First-principles data

| Crystal | Case | Theory | Remark | Result |
|---|---|---|---|---|
| germanium vacancy (V_Ge) in the vicinity of the Ge(001)-GeO$_2$ interface | site in the amorphous GeO$_2$ film, 0.1 Å off interface 2, bonds to 1 germanium and 3 oxygen | r2SCAN | one site in one model; one charge is only metastable; includes a wider rearrangement of the stack; not converged with the cell's size; the same calculation in HSE06 missed its lab check | transition level above valence band of Ge (+2/0) -0.64 eV |
| an O vacancy near the interface of HfO2 on Ge(001) | 1.2 Å into the amorphous HfO2 from interface 1, the upper (001) face of Ge against HfO2, at a site bonded to 1 Ge + 1 Hf | r2SCAN | one site in one model; one charge is only metastable; not converged with the cell's size; the same calculation in HSE06 missed its lab check | transition level above valence band of Ge (+1/0) -0.19 eV |